First-principles data

According to r²SCAN, a Zn atom (bonded to 4 O at 1.86 to 2.23 Å) in low-density amorphous structure of InGaZnO$_4$ at 5.53 grams per cubic centimetre (non-defective cell, melt-quench realization 5) (remark: such values missed their lab check; a learned potential made the glass) has a nuclear quadrupole coupling constant C_Q of ⁶⁷Zn of 30.3 MHz and a quadrupolar asymmetry parameter η$_Q$ of 0.82. At the HSE06 level, an O vacancy with added H near the interface of SiO2 on the polar faces of 4H-SiC (depth 0.9 Å from interface 1 into amorphous SiO$_2$, 4H-SiC Si face (0001)) (remark: one site in one model; one charge is only metastable; the passivant doesn't stay bonded at the defect; this method missed its lab check) shows a thermodynamic charge-state transition energy (+3/+1) measured from the valence band top of 4H-SiC of -0.35 eV and a thermodynamic charge-state transition energy (+2/+1) measured from the valence band top of 4H-SiC of -1.52 eV. At the r2SCAN ΔSCF on r2SCAN+rVV10 geometries level, a Si atom (in Cl5Si2; bonded to 2 Cl and Si, and to O of the surface) of the adsorbed product of the step O-H* + Si2Cl6 → O-Si(SiCl3)Cl2* + HCl (SiCl3 = trichlorosilyl) on amorphous SiO2 with 4.1 OH per nm² (coverage 0.69 per nm²) (remark: its lab check passed, but had no case like this; one small patch, and a learned potential made the glass; the surface is metastable, as it has a lower form; the product may have lower forms) shows a Si 2p3/2 BE (vs. E$_{vac}$ of the adsorbate-free surface, one-point calibration to experiment) of 108.57 eV, a ΔBE(Si 2p3/2) vs. the substrate peak of -0.29 eV, an initial-state component of the Si 2p3/2 binding energy shift with respect to the substrate line of 0.28 eV and a final-state (screening) contribution to the Si 2p3/2 binding energy shift from the substrate line of -0.57 eV. According to PBEsol ΔSCF on r2SCAN+rVV10 geometries, an F atom (bonded to Ru of the surface) of intact adsorbed ClF3 on (2×2)-O/Ru(0001) (0.25 ML, hcp hollow) (surface concentration Γ = 0.99 nm⁻²) (remark: not checked against measurements; partly dissociated, with a bond stretched by over 18%; at best metastable, as a reacted form is lower) has a F 1s CLS w.r.t. Cl-bound F in ClF$_3$(g) (heavy-neighbour distance 1.71 Å, adsorbate-free surface WF added) of -4.36 eV. At the HSE06 (partly with r2SCAN force constants) + T-matrix and Boltzmann transport level, Li$_{\mathrm{i}}$ in Si-I (defects of charge +1, ignoring scattering from mobile carriers) (remark: the same calculation in r2SCAN missed its lab check on dopants that give free carriers) shows a 300 K lattice thermal conductivity at a defect density of 1E17 cm-3 of 174 W m-1 K-1, a κ$_{ph}$ (T = 300 K, n$_{def}$ = 1 × 10¹⁸ cm⁻³) of 173 W m-1 K-1, a κ$_{ph}$ (T = 300 K, n$_{def}$ = 1 × 10¹⁹ cm⁻³) of 170 W m-1 K-1, a lattice heat conductivity for 1 × 10²⁰ defects per cubic centimetre at 300 K of 147 W m-1 K-1 and a lattice part of the thermal conductivity at 300 K with 1 × 10²¹ defects per cm³ of 95.0 W m-1 K-1. According to r2SCAN on HSE06 geometries, Fe$_{\mathrm{i}}$ in monoclinic HfO$_2$ [P2$_1$/c] (charge +3, spin 3/2, about Ci symmetry, nucleus: O with 4 Hf at 2.16 to 2.28 Å, 2.58 Å from the atom with the most spin, mean of 2 alike) (remark: in a test radical the isotropic part was over 25% off the all-electron value) has a ¹⁷O Fermi contact term of -5.77 MHz and a uniaxial hyperfine constant b of the oxygen-17 nucleus (A∥ = a + 2b) of -2.25 MHz. According to HSE06, an O vacancy with added H near the interface of SiO2 on the polar faces of GaN (0.7 Å into amorphous SiO$_2$ from interface 1 (Ga face, (0001), of GaN)) (remark: one site in one model; the passivant doesn't stay bonded at the defect) has a total spin moment in charge state +3 of 0.00 μB, a distance from the H atom to its nearest bonded neighbor, O, in the +3 charge state of 0.970 Å and a partial charge of the hydrogen atom from intrinsic atomic orbitals, charge state +3 of 0.42 e. According to ωB97M-V/C-PCM//B3LYP-D4, Si-Si bond cleavage in Si(OH)F$_2$-SiH$_3$ (a cluster model of silicon) by F⁻ in aqueous solution (1 M etchant, 3 more waters treated explicitly, associative channel) (remark: this method missed its lab check) has a ΔG‡ at 25 °C (maximum rise in G from the reactants or any prior minimum) of 66.5 kJ/mol and a base-10 logarithm of the per-bond Eyring rate in s⁻¹ at 25 °C and an etchant concentration of 1 mol L⁻¹ of 1.1. At the scalar-relativistic LDA level, a neutral Cu atom interacting with a neutral I atom in vacuum (pair energy minus the sum of the isolated-atom energies, lowest state found) (remark: not checked against measurements) shows an E$_{int}$ at R = 0.3 Å of 9332.3 eV, an E$_{int}$ at R = 0.35 Å of 6266.1 eV, an E$_{int}$ at R = 0.4 Å of 4403.7 eV, an E$_{int}$ at R = 0.45 Å of 3126.1 eV, an E$_{int}$ at R = 0.5 Å of 2225.6 eV and an E$_{int}$ at R = 0.6 Å of 1210.0 eV. At the PBEsol ΔSCF on r2SCAN+rVV10 geometries level, an O atom (bonded to C and Hf; one of 4 alike) of intact adsorbed Hf(OiPr)4 on hydroxylated α-Al$_2$O$_3$(0001) slab carrying 15.3 bridging OH groups per square nanometer of surface (surface concentration Γ = 0.73 nm⁻²) (remark: not checked against measurements) shows a core-level O 1s binding-energy shift (relative to O bonded to C and Hf in gaseous Hf(OiPr)4) of -0.72 eV. At the rev-vdW-DF2 level, the reaction CHC(O)CHC* → CCHCO* + CH* on Mo(110) shows a length of the breaking C-C bond at the TS of 2.04 Å, an imaginary frequency of the transition state (magnitude, rigid slab) of 296 cm⁻¹, a Bader charge on the adsorbate in the transition state (net) of -2.35 e and a zero-point energy contribution to the forward activation barrier of -0.07 eV. At the harmonic transition-state theory on r2SCAN+rVV10//rev-vdW-DF2 level, CO$_2$* -> CO* + O* on δ-Ni$_2$Si(100) with Ni termination, in the b < a < c setting (remark: the same calculation in rev-vdW-DF2 missed its lab check on barriers) shows a log10 of the forward rate constant in s⁻¹ at 200 °C of 6.6, a log10 of the forward rate constant in s⁻¹ at 300 °C of 7.7, a log10 of the forward rate constant in s⁻¹ at 400 °C of 8.5, a log10 of the backward rate constant in site⁻¹ s⁻¹ at 300 °C and unit coverages of -1.5 and a log10 of the reactive sticking coefficient at 300 °C of -2.6. At the PBEsol ΔSCF on r2SCAN+rVV10 geometries level, a Cl atom (in Cl3Si; bonded to Si) of reacted SiCl4 (split into Cl3Si (on Ti) and Cl (on Ti)) on clean TiN(100) (surface concentration Γ = 0.86 nm⁻²) (remark: its lab check passed, but had no case like this; other products may be lower; a charge-transfer final state, so the main line may lie higher) shows a Cl 2p3/2 BE (vs. E$_F$, one-point calibration to experiment) of 199.64 eV. At the r2SCAN+rVV10//rev-vdW-DF2 level, solid Al(C9H11F6N2O)(Me)2 (C9H11F6N2O has SMILES CN(C)CCN=C(C=C([O-])C(F)(F)F)C(F)(F)F) (molecular crystal, space group P21/c, 4 formula units per primitive cell, hypothetical packing copied from the In analogue, an ordered model of a disordered crystal) (remark: the same calculation in rev-vdW-DF2 missed its lab check on differences between like compounds) shows a vibrationless sublimation energy Δ$_{sub}$E at 0 K of 119.7 kJ/mol and a Δ$_{sub}$H at 298 K of 113.7 kJ/mol. According to LAK ΔSCF on r2SCAN geometries, the metal atom (of those within 4 Å) whose 1s level changes most at an O vacancy (charge +2) in amorphous indium-zinc oxide (5:1 In:Zn) (remark: not checked against measurements; a learned potential made the glass; without the cell's charged background, about 0.2 eV higher per unit of positive charge; some sites aren't minima in HSE06; some sites include a lasting rearrangement of the glass) has an In 3d BE shift vs. the defect-free film's In mean (average of 7 In sites) of 0.39 eV, a ΔE$_B$(In 3d) relative to the In average in the defect-free film (minimum of 7 In sites) of -0.13 eV and a XPS binding-energy shift of In 3d from the indium average in the defect-free film (highest value among 7 sites where the probed atom is In) of 0.61 eV. According to LAK on r2SCAN geometries, an O atom (bonded to 4 Zn at 1.95 to 2.03 Å) in amorphous In-Ga-Zn oxide (In:Ga:Zn = 5:1:6) (defect-free, quenched sample 1) (remark: such values missed their lab check; a learned potential made the glass) has a C_Q (e²qQ/h) of ¹⁷O of -3.70 MHz.